* Ge-doped polar orthorhombic ZrO$_{2}$ (Pca2₁) with Ge on 6.25% of cation sites, ε = -2% (biaxial), (111) film, Zr$_{30}$Ge$_{2}$O$_{64}$ SQS supercell, uniform P reversal along the tetragonal-mediated path: HSE06 on r2SCAN+rVV10 geometries calculated band gap E$_{g}$ (at the transition state) 5.5 eV